DFT results

Compound, Symmetry, Case, Theory, Remark, Result, measured
Mo2S3Se, P3m1, +1% uniaxial strain along [11-20], PBE+D3(BJ), -, lowest zone-center optical phonon frequency (negative if imaginary) 34.60 cm^-1, -
ordered GaTe₀.₅S₀.₅, R3̄m, +1% biaxial strain in the (10-10) plane, LDA, -, "near-Fermi-level density of states (DOS, window half-width ≈ 0.2 eV) 0.444 states/eV per atom; ⟨vF⟩ 8.142 10⁵ m/s; elastic strain energy 1.445 meV atom⁻¹; half-trace of the in-plane stress tensor (compression negative) 0.992 GPa", -
In2GaPAs2, Cm, -2% biaxial strain in the (001) plane, PBEsol, -, unit-cell parameter a 13.47 angstrom; unit-cell parameter b 4.068 angstrom; unit cell dimension c 5.969 angstrom; calculated density 5.379 g/cm^3; average distance from each atom to its closest neighbor 2.438 angstrom; minimum distance from Ga to its nearest neighbors 2.332 angstrom, -
AgW2O6, Fm-3m, -, PBEsol, -, E_form -1.8 eV/atom, -
Ge2Al2O5, P-3m1, -, r2SCAN, doubtful: so small a gap may close between the k-points, calculated energy gap 0.0 eV, -
HfZr₂Si₃C₆, P31m, -, PBE, -, V/N 13 Å³ per atom, -
ordered CdS₀.₂Se₀.₈, I4̄m2, -, PBEsol, -, V/N 28 Å³ per atom, -
ZnPtSe2, P-3m1, -, TPSS, -, "near-Fermi-level density of states (DOS, window half-width ≈ 0.2 eV) 0.518 states/eV per atom; ⟨vF⟩ 5.062 10⁵ m/s", -
AlB4N4P, R3m, -0.75% biaxial strain in the (0001) plane, PBE, -, lattice strain perpendicular to the (0001) planes 0.275 %, -
Li2Mg3As2S, P4/mmm, -, LDA, -, "near-Fermi-level density of states (DOS, window half-width ≈ 0.2 eV) 0.187 states/eV per atom", -
Mn, Fm-3m, started as fcc, PBEsol, -, unit-cell parameter a 3.460 angstrom; calculated density 8.809 g/cm^3; average distance from each atom to its closest neighbor 2.447 angstrom; minimum pair distance r_min around Mn sites 2.447 angstrom, "Mn (cubic (complex), I-43m): density 7.44 g/cm³ (295 K)"
HfZrS₂Se₂, P3̄m1, +2% uniaxial strain along [1-100], PBE+D3(BJ), -, V/N 23 Å³ per atom, -